First-principles data

formula & space group & functional & elastic shear modulus [GPa] & Young's modulus of elasticity [GPa] \\
\hline
rhombohedral Sr$_{2}$Ag$_{2}$SeSF$_{2}$ & R3m & r²SCAN+rVV10 & 28 & 73 \\